Task: estimate the r2SCAN+rVV10 result for a free-standing (10-10) film of 6 cation layers cut from wurtzite (P63mc) AlN (3×2 cell, bare, doped with 1 Sc for Al per 92 Å² cell, dopants in the outermost cation layer) (remark: not checked against measurements).
Answer: solution energy (taking up rock-salt ScN and giving off wurtzite AlN) 0.148 eV per Sc and vacuum-level offset of the doped film minus that of the undoped film (dopant-side face relative to the opposite face) -0.57 eV